Computed values

At the r²SCAN+D3(BJ)-ATM level, C16H11ClO (P1) (-0.5% biaxial strain in the (001) plane) (remark: doubtful) shows an average electron effective mass of 5.99 m_e.
According to vdW-DF-C09, Rb2PdH6 (Fm-3m) (-0.5% biaxial strain in the (001) plane) (remark: doubtful) has a hole eff. mass (directional harmonic avg.) of 4.180 m_e.
According to SevenNet-0 (machine-learned potential), CaTiH5 (Imma) (remark: doubtful: it relaxed to a cell whose proportions differ from the given one's by over 8%) has a V/N of 10.9 A^3/atom.
At the PBEsol+SOC level, La3GeN (Pm-3m) shows a density of states within about 0.2 eV of the Fermi energy of 0.620 states/eV per atom.